Computed values

Calculations on substitutional Sb on the Se site in Cu₃POSe₃ (space group Cm, No. 8) with r²SCAN, against HSE06's band edges yield a defect's acceptor level, above the valence-band top of 0.88 eV and a defect's deepest level, from the nearer band edge of 0.39 eV. Calculations on Ge on P's site in Be2Sn2AsP3 (space group C2) with r²SCAN, against HSE06's band edges yield a defect's acceptor level, above the valence-band top of 0.27 eV and a defect's deepest level, from the nearer band edge of 0.27 eV. Calculations on the F interstitial in mercury beryllium selenide (Hg₄BeSe₅) (space group I4̄, No. 82) with a hydrogen-like model (on r²SCAN+rVV10's band mass) (remark: a hydrogen-like estimate) yield a defect's acceptor level, above the valence-band top of 0.01 eV and a defect's deepest level, from the nearer band edge of 0.01 eV. Calculations on substitutional Sn on the As site in ordered BeSiAs₁.₅P₀.₅ (space group C2, No. 5) with r²SCAN, against HSE06's band edges yield a defect's acceptor level, above the valence-band top of 0.83 eV, a defect's deepest level, from the nearer band edge of 0.77 eV, a peak of the defect's emission of 0.71 eV and a defect's classical barrier to capture of 1.08 eV. Calculations on substitutional Li on the Zn site in wolframite-type ZnWO₄ with r²SCAN, against HSE06's band edges yield a defect's acceptor level, above the valence-band top of 0.65 eV and a defect's deepest level, from the nearer band edge of 0.65 eV. Calculations on the C interstitial in yttrium gallium garnet (Y₃Ga₅O₁₂) with r²SCAN, against HSE06's band edges yield a defect's acceptor level, above the valence-band top of 3.79 eV and a defect's deepest level, from the nearer band edge of 2.48 eV. Calculations on substitutional Fe on the Al site in cubic AlP with r²SCAN, against HSE06's band edges yield a defect's acceptor level, above the valence-band top of 1.56 eV, a defect's deepest level, from the nearer band edge of 0.73 eV, a peak of the defect's emission of 1.44 eV and a defect's classical barrier to capture of 4.43 eV. With r²SCAN+rVV10, against HSE06's band edges, we obtain for substitutional Cu on the Cd site in cadmium beryllium telluride (Cd₄BeTe₅) (space group I4̄, No. 82) a defect's acceptor level, above the valence-band top of 0.60 eV and a defect's deepest level, from the nearer band edge of 0.60 eV. Calculations on the P interstitial in magnesium mercury telluride (Mg₂HgTe₃) (space group Cc, No. 9) with r²SCAN+rVV10, against HSE06's band edges yield a defect's acceptor level, above the valence-band top of 1.27 eV and a defect's deepest level, from the nearer band edge of 0.80 eV. Calculations on As on Se's site in Cd2TeSe (space group P-4m2) with r²SCAN+rVV10, against HSE06's band edges yield a defect's acceptor level, above the valence-band top of 0.55 eV, a defect's deepest level, from the nearer band edge of 0.55 eV, a peak of the defect's emission of 0.56 eV and a defect's classical barrier to capture of 0.32 eV. Calculations on substitutional As on the S site in 2H-WS₂ with a hydrogen-like model (on r²SCAN+rVV10's band mass) (remark: a hydrogen-like estimate) yield a defect's acceptor level, above the valence-band top of 0.09 eV and a defect's deepest level, from the nearer band edge of 0.09 eV. With r²SCAN, against HSE06's band edges, we obtain for Mg on Sc's site in Y3ScO6 (space group Ia-3) a defect's acceptor level, above the valence-band top of 1.03 eV, a defect's deepest level, from the nearer band edge of 1.03 eV, a peak of the defect's emission of 3.11 eV and a defect's classical barrier to capture of 1.97 eV.